Calculated properties

* Ga6ScInN8 (gallium scandium indium nitride) in R-3m, rhombohedral: SevenNet-0+D3(BJ) (machine-learned potential) (remark: without LO-TO splitting) highest Γ-point phonon frequency 656 cm-1
* ordered Ta5Ge1.5Si1.5 in Fmm2, orthorhombic: MACE-MPA-0 (machine-learned potential) (remark: without LO-TO splitting) highest Γ-point phonon frequency 412 cm-1